| crystal | symmetry | system | functional | remark | isotropic ⁹¹Zr hyperfine coupling a [MHz] |
|---|---|---|---|---|---|
| monoclinic ZrO2 | P21/c, #14 | hydrogen–hydrogen complex (H_i–H_i), charge +1, spin 1/2, about C1 symmetry, nucleus: Zr with 7 O at 2.04 to 2.32 Å, 4.0 Å from the atom with the most spin | DD-PBE0 on HSE06 geometries | hardly checked against measurements for such a metal; this charge is never the stable one; much of the isotropic part may be the PAW potential's error; the isotropic part is numerically unsure by about 3 MHz; the orbital term is left out, and may be large; the isotropic part lacks core polarization | 6.15 |